Fe2Si8As3P5 in P1, P1 order with 47% unlike pairs by GGA-PBEsol => E − E(P1 order, 58% unlike pairs) 4.391 meV per atom